Calculated properties

## V₄TaIr₅ (P4/mmm), lattice fixed to that of V₄CrIr₅
TM results
DOS within ~0.2 eV of EF: 0.984 states/eV per atom

## Cd₇HgS₇Se (R3m)
Stillinger-Weber (force field) results
bulk elastic modulus: 60 GPa

## MgCd₄S₄Te (R3m), uniaxial strain ε = +2.4% along [0001]
HSE06 results
average transverse strain: -0.683 %

## LaCrO₃ (Pnma)
PBEsol results
remark: not the ground state
maximum local spin moment: 2.690 μ_B
lab value: ordered moment = 2.8 μB (perovskite, for Cr)